(001)-oriented CuNaTe3Zr surface [Pnma, orthorhombic], thickness t = 5.4 Å by HSE06 → average nearest-neighbor distance 2.749 angstrom, slab thickness d between the centres of the outermost atoms 4.318 angstrom, minimum nearest-neighbour distance 2.571 angstrom
CaO12Pb4Ru2Sr [P-1, triclinic] by SevenNet-l3i5 (machine-learned potential) → E_f -1.39 eV per atom